Calculated properties

r2SCAN+rVV10 with the gap of HSE06, with independent particles gives Al2BiAs [I-42d] a thin-film extinction coefficient (k) at λ = 193 nm of 2.54 and a film refractive index at 193 nm of 1.14.